{"formula": "Al_3/TiO₂(110) (rutile, clean surface)", "case": "unreacted with the surface", "xc": "r²SCAN+rVV10", "remark": "this method missed its lab check; an atom lies within the surface; the lowest form lies wholly beneath the top layer; the two forms lie at unlike depths, so it's no preference of shape; depends on the slab's thickness", "ΔE(upright or heaped − flat-lying) [eV]": 2.87}
{"formula": "Si(100)-2×1 surface saturated with H–Si–Si–OH dimers, all oriented the same way within a row", "case": "Cl atom (bonded to Ga; one of 3 alike) of intact adsorbed GaCl3, adsorbed at an areal density of 0.85/nm²", "xc": "r²SCAN+rVV10", "remark": "the surface is metastable, as it has a lower form", "Cl-Ga bond distance [Å]": 2.15, "z − z(top heavy atom of the adsorbate-free surface) [Å]": 0.8}
{"formula": "Ge(100)-2×1 surface saturated with H–Ge–Ge–SH dimers, all oriented the same way within a row", "case": "surface S atom (bonded to H and Ge, and to In of the adsorbate; 0.2 Å below the adsorbate-free surface's top heavy atom) beside the adsorbed product of the step S-H* + InMe3 → S-InMe2* + CH4, adsorbed at an areal density of 0.78/nm²", "xc": "r²SCAN on r²SCAN+rVV10 geometries", "remark": "the product may have lower forms", "ground-state Bader charge of S [e]": -0.41, "final-state partial charge on S from Bader analysis, including the charge of the core hole [e]": -0.31}
{"formula": "decomposition of adsorbed MoO₂Br₂ to adsorbed MoOBr₂ and adsorbed O on silicon-terminated Mo₃Si(110) with 8.9 preadsorbed silicon atoms per square nanometer", "case": "in-plane cell area 1.35 nm²", "xc": "r²SCAN+rVV10//rev-vdW-DF2", "remark": "the same calculation in rev-vdW-DF2 missed its lab check on clean surfaces' barriers", "reaction barrier measured from the adsorbed reactant [eV]": 0.39, "E_TS − E(gas-phase reactant) [eV]": -2.71, "change in transition-state energy from the clean surface, with both energies relative to the gas [eV]": 0.09}